First-principles data

| Formula | Symmetry | System | Functional | Remark | E_surf [J/m²] |
|---|---|---|---|---|---|
| AcPaO₄ | No. 166 | (0001) face | r2SCAN+rVV10 | - | 0.94 |
| AcAlN₂ | No. 64 | (021) face | r2SCAN+rVV10 | - | 1.59 |
| CsRb₂BN₂ | No. 136 | (110) face | r2SCAN+rVV10 | - | 0.48 |
| SrMo₂N₃ | No. 187 | (0001) face, another cut | r2SCAN+rVV10 | - | 3.19 |
| PrNiHgH₂ | No. 194 | (10-12) face, another cut, no spin | r2SCAN meta-GGA | - | 0.94 |
| Mg₂I₃ | No. 162 | (10-10) face | r2SCAN+rVV10 | - | 0.08 |
| PaON | P4/nmm | (101) surface | r2SCAN meta-GGA | perhaps lowered by a distortion | 0.95 |
| B19 TiPt | No. 51 | (110) face | r2SCAN+rVV10 | - | 2.32 |
| YWTc₂ | No. 225 | (111) face | r2SCAN+rVV10 | - | 2.59 |
| LaPt₃B | No. 221 | (211) face | r2SCAN+rVV10 | perhaps lowered by a distortion | 1.00 |
| PdTlPbBi | Cmc21 | (100) surface | r2SCAN+rVV10 | - | 0.38 |
| Hf₂RhAl₃ | No. 166 | (11-23) face | r2SCAN+rVV10 | - | 2.22 |
| LuPt₂Si₂ | No. 139 | (101) face | r2SCAN+rVV10 | - | 1.65 |
| Ni₃Be | No. 221 | (111) face | GGA-PBE | - | 1.90 |
| CaIrSi₃ | No. 107 | (103) face | r2SCAN meta-GGA | - | 1.34 |
| K2BaTe2 | Pnma | (310) surface | r2SCAN+rVV10 | - | 0.38 |
| Sc₄HgSi₄ | No. 59 | (001) face, another cut | r2SCAN meta-GGA | - | 0.64 |
| Ruddlesden–Popper Cs₂SnI₂Cl₂ | - | (110) face | vdW-DF-cx | - | 0.18 |
| BaCaSbH | P4/nmm | (111) surface | r2SCAN+rVV10 | - | 0.55 |
| LiPaO₃ | No. 221 | (210) face | r2SCAN meta-GGA | - | 0.25 |
| ScInS₂ | No. 194 | (0001) face, another cut | r2SCAN+rVV10 | may be polar | 0.72 |
| ZrZn₂Al | No. 123 | (100) face | r2SCAN meta-GGA | - | 1.88 |
| KPt₂P₂ | No. 12 | (111) face | r2SCAN meta-GGA | - | 0.39 |
| Mg₂Cu | No. 70 | (011) face | r2SCAN meta-GGA | - | 1.03 |
| LiBaPO₄ | No. 173 | (10-10) face, another cut | r2SCAN meta-GGA | - | 1.11 |
| KBi₂Te₄ | No. 166 | (10-11) face | r2SCAN meta-GGA | - | 0.12 |
| SrAlGeH | No. 166 | (0001) face | r2SCAN+rVV10 | - | 0.47 |
| post-perovskite NaMgF₃ | - | (130) face | r2SCAN meta-GGA | - | 0.57 |
| NbS₃-V | No. 11 | (001) face | GGA-PBE | perhaps lowered by a distortion | 0.01 |
| Ba₂SrPd₂ | No. 166 | (0001) face | r2SCAN meta-GGA | - | 0.23 |
| BaOsO₅ | No. 75 | (100) face | r2SCAN+rVV10 | perhaps lowered by a distortion | 0.23 |
| BaCuAs | No. 194 | (10-12) face | r2SCAN meta-GGA | - | 0.65 |